First-principles data

Compound	Symmetry	Case	Theory	Remark	Result
gamma-TiH	P4_2/mmc, No. 131	(001) plane strained biaxially by +2.4%	MACE-MPA-0 (machine-learned potential)	-	frequency of the lowest Γ-point optical mode (negative values denote imaginary frequencies) 158.5 1/cm
SnSiC2	P-4m2	+2.4% biaxial strain in the (001) plane	DFT-PBE	-	frequency of the lowest Γ-point optical mode (negative values denote imaginary frequencies) 232.2 1/cm; direction-averaged optical dielectric constant 8.841; directionally averaged long-wavelength refractive index 2.973
ordered SrHf0.5Ti0.5O3	Amm2, No. 38	-	DFT-PBE	-	frequency of the lowest Γ-point optical mode (negative values denote imaginary frequencies) 73.86 1/cm
SrAuAs (strontium gold arsenide)	P6_3/mmc, No. 194	(10-10) plane strained biaxially by +1.5%	vdW-DF-C09	-	frequency of the lowest Γ-point optical mode (negative values denote imaginary frequencies) 46.19 1/cm
TaNbCN	P4/mmm, No. 123	-	PET-MAD-S 1.6 (machine-learned potential)	-	frequency of the lowest Γ-point optical mode (negative values denote imaginary frequencies) -165.0 1/cm
FeAg3	Pm-3m	on the lattice of AlAg3	PET-OMat-S (machine-learned potential)	-	frequency of the lowest Γ-point optical mode (negative values denote imaginary frequencies) 89.41 1/cm
Fe3Pt2Pd3Cu4 intermetallic	P2/m, No. 10	-	PET-OMat-S (machine-learned potential)	not the ground state	frequency of the lowest Γ-point optical mode (negative values denote imaginary frequencies) 66.48 1/cm
Li2ZrN2	P-3m1	-	DFT-PBEsol	-	frequency of the lowest Γ-point optical mode (negative values denote imaginary frequencies) 213.3 1/cm; direction-averaged optical dielectric constant 7.718
BaS (barium sulfide)	P6_3/mmc, No. 194	+0.8% strain applied along the [1-100] axis	PET-OMat-S (machine-learned potential)	-	frequency of the lowest Γ-point optical mode (negative values denote imaginary frequencies) 43.53 1/cm
AgInCuSn intermetallic	Pm, No. 6	-	PET-MAD-S 1.6 (machine-learned potential)	-	frequency of the lowest Γ-point optical mode (negative values denote imaginary frequencies) 44.88 1/cm
Zn3InAlO6 (zinc indium aluminum oxide)	R3m, No. 160	-	DFT-PBEsol	-	frequency of the lowest Γ-point optical mode (negative values denote imaginary frequencies) 53.86 1/cm
Al2CS	R3m	-	DFT-PBE	-	frequency of the lowest Γ-point optical mode (negative values denote imaginary frequencies) 146.9 1/cm; direction-averaged optical dielectric constant 7.015
Na2PdC2 (sodium palladium carbide)	P-3m1, No. 164	-	DFT (LDA)	-	frequency of the lowest Γ-point optical mode (negative values denote imaginary frequencies) 94.07 1/cm
CSi7	Pmm2, No. 25	-	DFT-r2SCAN	-	frequency of the lowest Γ-point optical mode (negative values denote imaginary frequencies) 114.2 1/cm
Nb4N (niobium nitride)	Pm-3m, No. 221	-	DFT-PBEsol	-	frequency of the lowest Γ-point optical mode (negative values denote imaginary frequencies) 138.1 1/cm
LaKO2 (lanthanum potassium oxide)	P6_3/mmc, No. 194	-	SevenNet-0 (machine-learned potential)	-	frequency of the lowest Γ-point optical mode (negative values denote imaginary frequencies) 30.28 1/cm
RuFe2Pt intermetallic	P4/mmm, No. 123	-	MACE-MPA-0 (machine-learned potential)	not the ground state	frequency of the lowest Γ-point optical mode (negative values denote imaginary frequencies) 102.8 1/cm
CuInPI	I2_12_12_1, No. 24	-	PET-OMat-S (machine-learned potential)	-	frequency of the lowest Γ-point optical mode (negative values denote imaginary frequencies) 49.37 1/cm
Fe2Co3Pd3 intermetallic	P-4m2, No. 115	-	SevenNet-l3i5 (machine-learned potential)	doubtful: it relaxed to a cell whose proportions differ from the given one's by over 8%	frequency of the lowest Γ-point optical mode (negative values denote imaginary frequencies) 62.50 1/cm
ordered In0.5Ga0.25Al0.25Sb	P3m1, No. 156	(0001) plane strained biaxially by +1.2%	PET-MAD-S 1.6 (machine-learned potential)	-	frequency of the lowest Γ-point optical mode (negative values denote imaginary frequencies) 28.99 1/cm
MgCuP (magnesium copper phosphide)	Pnma, No. 62	(100) plane strained biaxially by +1%	SevenNet-l3i5 (machine-learned potential)	-	frequency of the lowest Γ-point optical mode (negative values denote imaginary frequencies) 66.64 1/cm
SnGeSi4	P3m1, No. 156	+0.75% strain applied along the [1-100] axis	DFT (LDA)	-	frequency of the lowest Γ-point optical mode (negative values denote imaginary frequencies) 62.00 1/cm
B2 ScRu	-	-1.5% strain applied along the [110] axis	DFT-PBEsol	-	frequency of the lowest Γ-point optical mode (negative values denote imaginary frequencies) 216.9 1/cm
YTaO4 (yttrium tantalum oxide)	P-4m2, No. 115	-	MACE-MPA-0 (machine-learned potential)	-	frequency of the lowest Γ-point optical mode (negative values denote imaginary frequencies) -146.6 1/cm